We ran r2SCAN on CdS (0001) covered by Ba and found that its interface energy is -4.77 J/m².
When hexagonal Mg (0001) on cubic RhSi (100) is calculated with r2SCAN+rVV10, the work of separation is 2.06 J/m², the shortest distance across is 2.53 Å and the contact potential is -0.696 eV.
When TiO₂ (100) (P4₂/mnm) grown on rhombohedral LaAlO₃ (112̄0) is calculated with r2SCAN+rVV10 with HSE06 band edges, the valence offset (film less substrate) is -0.0825 eV and the conduction offset (film less substrate) is -1.95 eV.
We ran r2SCAN+rVV10 with HSE06 band edges on cubic Si (111) grown on rhombohedral ZnGeO₃ (0001) and found that its valence offset (film less substrate) is 3.58 eV and its conduction offset (film less substrate) is 0.229 eV.
When cubic CdS (100) on tetragonal K₂HgO₂ (001) is calculated with r2SCAN+rVV10, the work of separation is 0.451 J/m², the shortest distance across is 2.11 Å and the interface dipole is 1.55 eV.
When hexagonal CdS (101̄0) on tetragonal Ba₂ZnN₂ (101) is calculated with r2SCAN+rVV10, the work of separation is 1.26 J/m², the shortest distance across is 2.24 Å and the interface dipole is 3.87 eV.
When Mn5Si3-type Y₅Si₃ (101̄0) on fcc Cu (100), lattice match 4 is calculated with r2SCAN+rVV10, the work of separation is 3.01 J/m², the shortest distance across is 2.29 Å and the contact potential is -0.230 eV.
We ran r2SCAN+rVV10 on a Ca₂N contact to single-layer MoSSe (S side down) and found that its unrelaxed work of separation is 1.87 J/m², its spacing is 2.51 Å, its work function of the contact is 3.57 eV and its change of vacuum level on adding the sheet is 0.635 eV.
We ran r2SCAN+rVV10 with HSE06 band edges on cubic CeO₂ (111) grown on orthorhombic Ag₃PS₄ (010) and found that its valence offset (film less substrate) is -1.87 eV and its conduction offset (film less substrate) is -0.690 eV.
When hexagonal WN (101̄0) on tetragonal InPS₄ (100) is calculated with r2SCAN+rVV10, the shortest distance across is 3.09 Å and the interface dipole is 0.204 eV.
We ran r2SCAN on TiSi on In2AsP(110) and found that its interface energy is 0.636 J/m².
We ran r2SCAN+rVV10 with HSE06 band edges on trigonal SrSb₂O₆ (112̄0) grown on TiO₂ (101) (P4₂/mnm) and found that its valence offset (film less substrate) is -1.64 eV and its conduction offset (film less substrate) is -0.155 eV.
When orthorhombic AlGaN₂ (100) [wurtzite (11-20)] covered by tetragonal Y₂BiO₂ (101) is calculated with r2SCAN+rVV10 with HSE06 band edges (remark: this method failed a lab check: a barrier's change between two metals on one substrate), the electron barrier is 1.12 eV and the hole barrier is 3.26 eV.
When Fm-3m TiN(100) on P21/c Ag2SiS3(001) is calculated with r2SCAN+rVV10 (remark: this method failed a lab check: work of separation), the work of separation is 0.610 J/m².
We ran a dielectric-dependent hybrid + spin-orbit coupling on the interface of β-Al₁.₂₅Ga₀.₇₅O₃ with β-Ga₂O₃, strained to β-Al₀.₅Ga₁.₅O₃ (010) (remark: this method failed a lab check: barrier for holes) and found that its hole barrier from the first layer into the second is -0.0414 eV.
We ran r2SCAN+rVV10 with HSE06 band edges on orthorhombic AlO₂H (100) grown on t-ZrO₂ (100) and found that its valence offset (film less substrate) is -0.196 eV and its conduction offset (film less substrate) is 1.96 eV.